First-principles data

Si: the Si(001) surface with 1 As, 1 P and 4 H added, structure e28d6a by PBEsol -> energy relative to the initial configuration -4.01 eV